First-principles data

SbTe [P-3m1] was studied in r²SCAN+rVV10 (remark: metallic, and in good metals electrons carry most of the heat), where its ratio of bulk modulus to shear modulus equals 1.55, its longitudinal acoustic velocity equals 3.11 km/s, its transverse sound velocity equals 1.83 km/s, its average acoustic velocity equals 2.03 km/s, its Θ$_{D}$ equals 190 K and its lower limit of lattice thermal conductivity equals 0.37 W m-1 K-1.

Within r2SCAN, GdAg2Si2 [I4/mmm] is found to have a Bader partial charge averaged over Gd sites of 1.61 e, a Bader partial charge averaged over Ag sites of -0.36 e and a Bader partial charge averaged over Si sites of -0.44 e.

Bi$_{3}$PdBa [Pmn2$_{1}$, #31] was studied in r²SCAN+rVV10, where its plasma energy ħω_p equals 3.53 eV, its root-mean-square Fermi velocity equals 5.22 ×10⁵ m/s, its bulk resistivity × electron mean free path equals 23.6 ×10⁻¹⁶ Ω m², its minimum plasma energy ħω_p equals 3.33 eV, its maximum plasma frequency equals 3.80 eV and its ρ × λ (best axis) equals 22.0 ×10⁻¹⁶ Ω m².

rhombohedral CsAg2CeCl6 [R-3] was studied in r²SCAN+U, where its V$_{zz}$(Cl) equals 0.85 ×10²¹ V/m², its (V$_{xx}$ − V$_{yy}$)/V$_{zz}$ at the Cl site equals 0.71, its absolute value of eQV_zz/h at the chlorine nucleus equals 1.68 MHz and its frequency of the uppermost Cl NQR line equals 0.906 MHz.

AuLaSe [P4/nmm, #129] was studied in r²SCAN+rVV10, where its computed bandgap energy equals 0.00 eV.

Al$_{3}$Au$_{4}$Ca$_{2}$ [Cmce, #64] was studied in r2SCAN, where its formation energy equals -0.69 eV/atom.

C$_{7}$H$_{12}$ClNO$_{6}$ [P$\bar{1}$, #2] was studied in HSE06, where its computed bandgap energy equals 4.02 eV.

Within r²SCAN+U, CrMgP$_{2}$O$_{7}$ [C2, #5] is found to have a ΔE to next VB (same spin) of 0.61 eV.

NpInCsF$_{6}$ [P312, #149] was studied in r²SCAN+U, where its computed bandgap energy equals 2.76 eV.

Within r2SCAN, Ba3Hf2TiO9 [P-3m1] is found to have an O 2p orbital occupancy per atom of 5.1 and a VBM-referenced center of mass of the occupied O 2p partial DOS of -1.83 eV.

Within r²SCAN+U, V$_{2}$LiO$_{5}$ [Pmn2$_{1}$, #31] is found to have a m$_{e}$* of 19.00 m_e.

PdHg$_{2}$KF$_{8}$ [P$\bar{1}$, #2] was studied in r2SCAN, where its formation energy equals -1.80 eV/atom.